Calculated properties

Crystal & Space group & experiment & Method & Result \\
\hline
TeI$_2$ & C2/m, #12 & - & r²SCAN+rVV10 & volume 39.2 Å³/atom \\
Tl$_2$YCa & Fm$\bar{3}$m, #225 & - & PBE & net magnetic moment 0.00 μB/atom \\
spinel In$_2$MgS$_4$ & - & - & r²SCAN+rVV10 & lowest optical vibration at Γ 55 cm⁻¹; highest vibration at Γ, with the longitudinal shift 383 cm⁻¹ \\
Tl3AsTe3 & R3m & - & HSE06 & theoretical least direct gap 0.45 eV; theoretical band gap with spin-orbit coupling 0.17 eV \\
Sn$_3$MgSbTe$_3$ & Pm$\bar{3}$m, #221 & - & linear response in PBEsol & electron-phonon coupling λ 0.39 \\
scheelite WSrO$_4$ & I4$_1$/a, #88 & - & r2SCAN & volume 14.7 Å³/atom \\
Hf2TiSb & Cmcm & - & r2SCAN & net magnetic moment 0.32 μB/atom \\
Pt$_5$BaSi & P4/mmm, #123 & - & PBEsol & net magnetic moment 0.00 μB/atom \\
ZrSrN$_2$ & P4/nmm, #129 & - & DD-r²SCANH with spin-orbit coupling & excess of the least direct gap over the band gap by DD-r2SCANH 0.00 eV \\
benitoite-type ZrBaSi$_3$O$_9$ & - & - & r²SCAN+rVV10 & net magnetic moment 0.00 μB/atom \\
NiScPH & P3m1, #156 & - & r2SCAN & density 4.98 g/cm³; energy above competing phases -38 meV/atom; cohesive energy 4.60 eV/atom; states at Fermi level 0.21 per eV per atom \\
K$_2$SrS$_2$O$_8$ & R$\bar{3}$m, #166 & density 3.32 g/cm³ (kalistrontite, from X-ray cell) & r2SCAN & density 3.32 g/cm³; energy above competing phases -10 meV/atom; cohesive energy 4.70 eV/atom \\